Computed values

formula  space group  case  functional  remark  principal ¹⁷O hyperfine value (smallest in size) [MHz]  principal ¹⁷O hyperfine value (middle in size) [MHz]  principal ¹⁷O hyperfine value (largest in size) [MHz]  core-polarization part of the isotropic ¹⁷O hyperfine coupling [MHz]
HZO (HfZrO4)  #7  Vac_O–F_O center, polar orthorhombic phase, Hf and Zr in alternate (001) planes, charge 0, spin 1/2, on the O site with 2 Hf and 1 Zr at a mean 2.11 Å and the O site with 2 Hf and 2 Zr at a mean 2.19 Å, about C1 symmetry, nucleus: O with 2 Hf at 2.03 to 2.13 Å and 1 Zr at 2.17 Å, 5.0 Å from the atom with the most spin  hybrid DFT (HSE06)  -  -3.67  -3.72  -6.42  0.56
θ-alumina  -  Vac_O defect, charge -1, spin 1/2, on the O site with 3 Al at a mean 1.79 Å, about Cs symmetry, nucleus: O with 4 Al at 1.79 to 2.07 Å, 2.07 Å from the atom with the most spin, mean of 2 alike  hybrid DFT (HSE06)  -  -41.7  -41.8  -52.0  1.86
monoclinic HfO2  P21/c  interstitial Hf, charge +3, spin 1/2, about C1 symmetry, nucleus: O with 4 Hf at 2.03 to 2.29 Å, 4.29 Å from the atom with the most spin  hybrid DFT (HSE06)  -  2.09  2.51  -7.53  2.00
monoclinic zirconia  -  Vac_Zr–Vac_O center, charge -3, spin 1/2, on the O site with 3 Zr at a mean 2.09 Å, about C1 symmetry, nucleus: O with 4 Zr at 2.16 to 2.28 Å, 2.25 Å from the atom with the most spin  hybrid DFT (HSE06)  -  -6.61  -6.64  -11.6  0.90
α-quartz SiO2  P3221  P on Si's site next to interstitial F, charge +1, spin 1/2, about C1 symmetry, nucleus: O with 2 Si at 1.68 to 1.88 Å, with the most spin  hybrid DFT (HSE06)  HSE06, which gave the structure, may spread the hole too far  60.0  60.7  -288  97.3
Si2N2O  Cmc21  vacancy of N next to interstitial H, charge +1, spin 1/2, about C1 symmetry, nucleus: O with 2 Si at 1.59 to 1.64 Å, 4.62 Å from the atom with the most spin  hybrid DFT (HSE06)  this charge is never the stable one  -10.1  -10.5  -27.7  4.42
bixbyite In2O3  Ia-3  Zn on In's site next to a vacancy of In, charge -1, spin 1/2, on the In site with 6 O at a mean 2.18 Å and the In site with 6 O at a mean 2.19 Å, about C1 symmetry, nucleus: O with 1 Zn at 2.13 Å and 3 In at 2.17 to 2.20 Å, 2.88 Å from the atom with the most spin  hybrid DFT (HSE06)  -  -1.40  -1.57  -9.09  1.90
wurtzite zinc oxide  #186  Pt_Zn defect, charge +2, spin 1, about C3v symmetry, nucleus: O with 1 Pt at 2.01 Å and 3 Zn at 2.02 to 2.07 Å, 2.01 Å from the atom with the most spin, mean of 3 alike  hybrid DFT (HSE06)  the ground state is unsure  -4.48  -27.9  -51.3  19.6